Calculated properties

r2SCAN-D4//PBE0-D3(BJ) gives the gas-phase reaction Ta(OEt)5 + H2O → Ta(OH)(OEt)4 + EtOH (remark: not checked against measurements; the saddle lies below the separated products; the reactants first form a complex; the barrier from the reactants' complex may be much higher) an enthalpy of activation at 298 K (one step, relative to separated reactants) of -25.3 kJ/mol.
r2SCAN-D4//PBE0-D3(BJ) gives the gas-phase reaction Zr(NMe2)4 + H2O → Zr(NMe2)3(OH) + HNMe2 (remark: not checked against measurements; the reactants first form a complex; the barrier from the reactants' complex may be much higher) an enthalpy of activation at 298 K (one step, relative to separated reactants) of -34.9 kJ/mol.
PW6B95-D3(BJ)//ωB97X-D3(BJ) gives the gas-phase reaction C6H5NH2 + cyclo[OSiH2OSiH2] → C6H5NHSiH2OSiH2OH (second reactant: a molecular model of a siloxane ring of two Si; surface modeled: silica) (remark: not checked against measurements) an enthalpy barrier at 298 K with respect to the free reactants on the singlet potential energy surface of 45.8 kJ/mol.
CCSD(T)//PBE0-D3(BJ) predicts that the gas-phase reaction CoCp(CO)2 + HF → CoF(CO)2 + CpH (remark: not checked against measurements; the saddle lies below the separated products; a large T1 diagnostic; the products need a change of spin; the barrier from the reactants' complex may be much higher) has an enthalpy of activation at 298 K (one step, relative to separated reactants) of 161.9 kJ/mol.
r2SCAN+rVV10//PBE0-D3(BJ) gives the gas-phase reaction SiFI3 → SiFI + I2 (remark: the same calculation in ωB97M-V missed its lab check on main-group barriers; the saddle lies below the separated products) an activation enthalpy ΔH‡ at 298 K, one step of 283.7 kJ/mol.
ωB97M-V//PBE0-D3(BJ) gives the gas-phase reaction Ir(Me-amd)(chd) + H2 → IrH(chd) + HMe-amd (Me-amd: N,N'-dimethylacetamidinato, chd: 1,3-cyclohexadiene) (remark: not checked against measurements; the saddle lies below the separated products; oxidative addition wasn't searched) an enthalpy of activation at 298 K (one step, relative to separated reactants) of 56.3 kJ/mol, a ΔG^‡ at 298 K, 1 bar for one step, referenced to isolated reactants of 94 kJ/mol, a ΔG^‡ at 500 K, 1 bar for one step, referenced to isolated reactants of 120 kJ/mol and a ΔG^‡ at 700 K, 1 bar for one step, referenced to isolated reactants of 146 kJ/mol.
RPBE//ωB97M-V predicts that the gas-phase reaction BH3 → BH + H2 (remark: the same calculation in ωB97M-V missed its lab check on main-group barriers; the saddle lies below the separated products) has an activation enthalpy ΔH‡ at 298 K, one step of 340.2 kJ/mol.
PW6B95-D3(BJ)//ωB97X-D3(BJ) gives the gas-phase reaction HfCpCl3 + SiF(OSiH3)3 → HfCpCl2F + SiCl(OSiH3)3 (second reactant: a molecular model of a fluoride; surface modeled: silica) (remark: not checked against measurements; the saddle lies below the separated products; another of the model's groups binds in the highest saddle, which may lie too low) an enthalpy barrier at 298 K with respect to the free reactants on the singlet potential energy surface of 35.5 kJ/mol.
CCSD(T)//PBE0-D3(BJ) gives the gas-phase reaction TeEt2 → TeHEt + C2H4 (remark: not checked against measurements) a ΔH‡_298K for a single step of 232.9 kJ/mol.
r2SCAN-D4//PBE0-D3(BJ) predicts that the gas-phase reaction MoCp(allyl)(CO)2 + H2 → Mo(allyl)H(CO)2 + CpH (remark: not checked against measurements; the saddle lies below the separated products; oxidative addition wasn't searched) has an enthalpy of activation at 298 K (one step, relative to separated reactants) of 214.2 kJ/mol.
r2SCAN-D4//ωB97X-D3(BJ) predicts that the gas-phase oxidative addition RhCp + CH3CH2I → Rh(C2H5)CpI (remark: the same calculation in ωB97M-V missed its lab check on activation energies; backside and radical paths weren't searched) has a ΔH‡ (298 K, triplet path, vs. separated reactants) of -90.9 kJ/mol.
PBE0-D3(BJ)//ωB97X-D3(BJ) predicts that the abstraction reaction MoOCl₄ + CH₃ → MoOCl₃ + CH₃Cl in the gas phase (remark: the same calculation in ωB97M-V missed its lab check on activation energies) has an activation enthalpy at 298 K relative to the separated reactants on the doublet surface of -15.0 kJ/mol.
r2SCAN-D4//PBE0-D3(BJ) gives the gas-phase reaction WMe6 + NH3 → WMe5(NH2) + CH4 (remark: not checked against measurements; the barrier from the reactants' complex may be much higher) an enthalpy of activation at 298 K (one step, relative to separated reactants) of 54.5 kJ/mol.
ωB97M-V//ωB97X-D3(BJ) predicts that the gas-phase abstraction Ir(EtCp)(cod) + H → Ir(cyclo[C(CHCH3)CHCHCHCH])(cod) + H2 (cod: 1,5-cyclooctadiene) (remark: this method missed its lab check on activation energies) has an activation enthalpy at 298 K relative to the separated reactants on the doublet surface of 17.9 kJ/mol.
PBE0-D3(BJ) predicts that the gas-phase reaction AsH2(hmds) → AsH + SiMe3(NHSiMe3) (hmds: bis(trimethylsilyl)amido) (remark: not checked against measurements; the products need a change of spin) has a ΔH‡_298K for a single step of 177.0 kJ/mol and a single-step entropy of activation, ΔS‡, at 298 K and 1 bar of 4 J/(mol K).
CCSD(T)//PBE0-D3(BJ) predicts that the gas-phase reaction Al(CH3CH(CH2)CH3)2(dmap) → AlH(CH3CH(CH2)CH3)(dmap) + CH3C(CH2)CH3 (dmap: 1-dimethylamino-2-propoxide) (remark: the same calculation in ωB97M-V missed its lab check on main-group barriers) has an activation enthalpy ΔH‡ at 298 K, one step of 177.7 kJ/mol.
CCSD(T)//PBE0-D3(BJ) predicts that the gas-phase reaction Be(NEt2)2 → Be(NHEt)(NEt2) + C2H4 (remark: not checked against measurements) has a ΔH‡_298K for a single step of 287.6 kJ/mol.
PW6B95-D3(BJ)//ωB97X-D3(BJ) gives the abstraction reaction WF₆ + CH₃ → WF₅ + CH₃F in the gas phase (remark: the same calculation in ωB97M-V missed its lab check on activation energies; strong spin-orbit coupling is left out) an activation enthalpy at 298 K relative to the separated reactants on the doublet surface of 47.6 kJ/mol.
PBE0-D3(BJ)//ωB97X-D3(BJ) predicts that the gas-phase silylation reaction Ga(CH₃)₃ + SiH₄ → Ga(SiH₃)(CH₃)₂ + CH₄ (remark: not checked against measurements) has an enthalpy barrier at 298 K with respect to the free reactants on the singlet potential energy surface of 120.8 kJ/mol.
r2SCAN-D4//ωB97X-D3(BJ) gives the gas-phase oxygen transfer RhCp + N2O → RhOCp + N2 (remark: the same calculation in ωB97M-V missed its lab check on activation energies) a ΔH‡ (298 K, triplet path, vs. separated reactants) of -71.4 kJ/mol.
CCSD(T)//ωB97X-D3(BJ) gives the abstraction reaction SiH₂Cl₂ + SiH₃ → SiH₂Cl + SiH₃Cl in the gas phase (remark: the same calculation in ωB97M-V missed its lab check on activation energies) an activation enthalpy at 298 K relative to the separated reactants on the doublet surface of 82.8 kJ/mol.
PBE0-D3(BJ)//ωB97X-D3(BJ) gives the gas-phase addition MoO2Cl2 + SiH2Cl2 → MoO(SiH2ClO)Cl3 (remark: not checked against measurements) an enthalpy barrier at 298 K with respect to the free reactants on the singlet potential energy surface of 65.5 kJ/mol.
PBE0-D3(BJ)//ωB97X-D3(BJ) predicts that the gas-phase reaction MoOCl4 + C6H5OH → MoO(OC6H5)Cl3 + HCl (second reactant: a molecular model of a phenolic hydroxyl; surface modeled: an oxidised carbon mask, or a resist) (remark: not checked against measurements) has an enthalpy barrier at 298 K with respect to the free reactants on the singlet potential energy surface of 6.5 kJ/mol.
r2SCAN-D4//PBE0-D3(BJ) gives the gas-phase reaction Ge(OiPr)4 + H2O → Ge(OH)(OiPr)3 + iPrOH (remark: not checked against measurements; the barrier from the reactants' complex may be much higher) an enthalpy of activation at 298 K (one step, relative to separated reactants) of 39.9 kJ/mol.